With r2SCAN meta-GGA, we obtain for TiTaNb2 (P4/mmm) an electric field gradient V_zz at Ti of 0.77 ×10²¹ V/m², an asymmetry parameter η of the Ti EFG tensor of 0.00, a Ti NQCC (absolute value) of 4.61 MHz, a Ti NQR frequency ν_NQR (highest line) of 0.988 MHz, an electric field gradient V_zz at Ta of -5.60 ×10²¹ V/m² and an asymmetry parameter η of the Ta EFG tensor of 0.00.
Calculations on K2Cu3RuF12 (C2) with r2SCAN meta-GGA yield an energy above hull (E_hull) of 39 meV atom⁻¹, a cohesive energy of 3.86 eV per atom and a calculated density of 3.57 g/cm³.
With r2SCAN+U, we obtain for Ge2MoO6 (C2/c) an effective density of states for holes at T = 300 K of 3.1e+20 cm⁻³, an energy offset ΔE to the next same-spin valence band of 0.12 eV and a separation of the valence-band edges of the two spin channels of 1.65 eV.
With r2SCAN meta-GGA, we obtain for Sc5NbC4 (C2/m) a hyperbolic bandwidth of 0.00 eV and a mean imaginary part of the interband dielectric function from 800 to 2500 nm of 24.